Computed values

When InGa3P3As in R3m (-1.5% biaxial strain in the (0001) plane, other dimensions held) is calculated with r²SCAN, the energy relative to the unstrained cell is 6.072 meV/atom and the mean in-plane stress, positive in tension is -3.025 GPa.
We ran GGA-PBEsol on Pb2HgSn3Se6 in C2/m (-3% uniaxial strain along [010]) and found that its energy relative to the unstrained cell is 2.823 meV/atom and its uniaxial stress, positive in tension is -1.118 GPa.
When YP5 (yttrium pentaphosphide) in P21/m (+1.6% uniaxial strain along [010], other dimensions held) is calculated with r²SCAN, the energy relative to the unstrained cell is 2.838 meV/atom and the uniaxial stress, positive in tension is 2.749 GPa.
When ordered Hg0.8Cd0.2Se0.2Te0.8 in R3m (+1.2% shear strain between [11-20] and [0001]) is calculated with PET-OMat-S+D3(BJ) (machine-learned potential), the energy relative to the unstrained cell is 0.143 meV/atom and the shear stress is 0.122 GPa.
When ordered Mg0.4Cd0.6S0.6Se0.4 in R3m (+3% biaxial strain in the (0001) plane) is calculated with optB88-vdW, the energy relative to the unstrained cell is 12.33 meV/atom and the mean in-plane stress, positive in tension is 2.502 GPa.
We ran MACE-MPA-0 (machine-learned potential) on TiGaB in P-6m2 (+1% biaxial strain in the (0001) plane) and found that its energy relative to the unstrained cell is 3.541 meV/atom and its mean in-plane stress, positive in tension is 4.478 GPa.
When BiSeO in I4/mmm (+2% uniaxial strain along [001], other dimensions held) is calculated with GGA-PBEsol, the energy relative to the unstrained cell is 2.565 meV/atom and the uniaxial stress, positive in tension is 2.209 GPa.
When MgGeN2 in P3m1 (-2% uniaxial strain along [0001]) is calculated with r²SCAN, the energy relative to the unstrained cell is 4.234 meV/atom and the uniaxial stress, positive in tension is -5.419 GPa.
We ran GAM on cubic Sr2Si in Fm-3m (+1.6% biaxial strain in the (001) plane) and found that its energy relative to the unstrained cell is 3.089 meV/atom and its mean in-plane stress, positive in tension is 1.123 GPa.
When Ga2NP in P3m1 (-1.2% biaxial strain in the (10-10) plane) is calculated with r²SCAN, the energy relative to the unstrained cell is 3.371 meV/atom and the mean in-plane stress, positive in tension is -2.951 GPa.
When Ba4PI4Br in C2/m (+1.6% biaxial strain in the (100) plane) is calculated with r²SCAN, the energy relative to the unstrained cell is 2.756 meV/atom and the mean in-plane stress, positive in tension is 0.569 GPa.
We ran r²SCAN on SrMgZn2F8 in Cmmm (+2.4% biaxial strain in the (001) plane) and found that its energy relative to the unstrained cell is 6.598 meV/atom and its mean in-plane stress, positive in tension is 3.272 GPa.
We ran AM05 on YSH in P-6m2 (-0.8% biaxial strain in the (11-20) plane) and found that its energy relative to the unstrained cell is 1.355 meV/atom and its mean in-plane stress, positive in tension is -1.847 GPa.
We ran rigid-ion Morse (force field) on SrZn2O3 in Immm (-1.5% biaxial strain in the (001) plane) and found that its energy relative to the unstrained cell is 3.597 meV/atom and its mean in-plane stress, positive in tension is -3.255 GPa.
We ran GGA-PBEsol on ordered Sn0.25Si0.75 in R-3m (+3% biaxial strain in the (0001) plane, other dimensions held) and found that its energy relative to the unstrained cell is 22.30 meV/atom and its mean in-plane stress, positive in tension is 4.748 GPa.
We ran PET-OMAD-S+D3(BJ) (machine-learned potential) on ordered WS0.75Se1.25 in P3m1 (-2.4% biaxial strain in the (0001) plane) and found that its energy relative to the unstrained cell is 19.11 meV/atom and its mean in-plane stress, positive in tension is -7.393 GPa.
When zinc-blende BP in F-43m (+2% uniaxial strain along [110]) is calculated with GGA-PBEsol, the energy relative to the unstrained cell is 5.254 meV/atom and the uniaxial stress, positive in tension is 7.229 GPa.
We ran rVV10 on Sn3S4Se2 in C2/m (-3% uniaxial strain along [010]) and found that its energy relative to the unstrained cell is 6.983 meV/atom and its uniaxial stress, positive in tension is -3.080 GPa.
When RbLiCl2 in P4/nmm (+1.6% uniaxial strain along [001]) is calculated with GGA-PBEsol, the energy relative to the unstrained cell is 0.606 meV/atom and the uniaxial stress, positive in tension is 0.569 GPa.
When rock-salt zinc(II) oxide in Fm-3m (-0.75% biaxial strain in the (110) plane) is calculated with GGA-PBEsol, the energy relative to the unstrained cell is 1.405 meV/atom and the mean in-plane stress, positive in tension is -2.261 GPa.
When ordered PtSe0.5S0.5 in Fmmm (-0.75% uniaxial strain along [100]) is calculated with GGA-PBEsol, the energy relative to the unstrained cell is 0.447 meV/atom and the uniaxial stress, positive in tension is -0.964 GPa.
We ran SevenNet-0+D3(BJ) (machine-learned potential) on wurtzite-derived Zn2PN3 (+2% biaxial strain in the (010) plane, other dimensions held) and found that its energy relative to the unstrained cell is 10.50 meV/atom and its mean in-plane stress, positive in tension is 7.653 GPa.
We ran r²SCAN on 2H-SiC in P63mc (-1.5% uniaxial strain along [0001]) and found that its energy relative to the unstrained cell is 4.257 meV/atom and its uniaxial stress, positive in tension is -8.766 GPa.
We ran GGA-PBEsol on α-germanium monotelluride in R3m (+2% uniaxial strain along [11-20]) and found that its energy relative to the unstrained cell is 2.484 meV/atom and its uniaxial stress, positive in tension is 1.531 GPa.